| crystal | symmetry | case | functional | theoretical VBM–CBM gap [eV] |
|---|---|---|---|---|
| tetragonal CdSnTe4Zn2 | I-4 | +1.5% uniaxial strain along [001] | r²SCANh | 1.03 |